DFT results

[DFT (r2SCAN)] V2Sn (I4/mmm): volume = 15.7 Å³/atom
[PET-OMAD-S (machine-learned potential)] LaAgSn (F-43m): volume = 27.4 Å³/atom